Computed values

| Crystal | Space group | System | Method | Result |
|---|---|---|---|---|
| Ba2HoCu2CoO7 | Pmc21 | - | r2SCAN+U | atomic volume 13.8 A^3/atom |
| ThB2C | R-3m, rhombohedral | (01-12) face | r2SCAN meta-GGA | electron work function 3.07 eV |